{"compound": "Mg3Nb2O8", "space_group": "I41/a", "method": "DFT (r2SCAN)", "static k value": 28}